Calculated properties

LDA run on Hf4SSe5Te2 in Pm, on the lattice of Mo4SSe5Te2 finished: density of electronic states g(E) within roughly 0.4 eV on either side of the Fermi level = 0.604 states/eV per atom
AM05 run on Sc2BiAl3O9 in Cmmm, No. 65 finished: computed VBM–CBM gap = 1.87 eV
PBE run on δ-TaN finished: enthalpy of formation = -0.84 eV atom⁻¹ [experiment: TaN (phase not stated): formation enthalpy = -59 kcal/mol (298 K)]
revPBE run on L12 PdCu3 in Pm-3m, No. 221, under biaxial strain of -3% in the (001) plane finished: computed VBM–CBM gap = 0.00 eV [experiment: unstrained PdCu3 (Fm-3m): band gap = 0 eV (a metal, no gap)]
PET-OMAD-S (machine-learned potential) run on YSi2 in P6/mmm, +1% biaxial strain in the (0001) plane finished: lowest zone-center optical phonon frequency (negative if imaginary) = 165.0 cm⁻¹
PBE+U run on RbPtNiF5 in Imma finished: enthalpy of formation = -2.17 eV atom⁻¹
GFN1-xTB (tight binding) run on GeSi2 in P-3m1, No. 164 finished: atomic volume = 22.6 Å³ per atom
PBE+D3(BJ) run on Sb2S3 in C2/m, -3% uniaxial strain along [100] finished: distance from sulfur to the furthest atom in its first coordination sphere = 2.663 Å, average strain perpendicular to the loading direction = 1.156 %
LAK run on Th2SbPTe2 in P-4m2, No. 115 finished: computed VBM–CBM gap = 0.00 eV
mBJ run on SrPbSn2O6 in Pmm2 (remark: doubtful) finished: hole effective mass (harmonic mean over directions) = 2.078 mₑ
PBE run on Al2PAs in R3m, No. 160 finished: total (electronic + ionic) dielectric constant = 11.0
PBE run on HfZrSnS6, 2D form, +2.4% in-plane biaxial strain finished: average nearest-neighbor distance = 2.587 Å, vertical height h between the lowest and highest atoms = 2.839 Å, shortest Hf–neighbor distance in the first coordination shell = 2.580 Å, distance from hafnium to the furthest atom in its first coordination sphere = 2.580 Å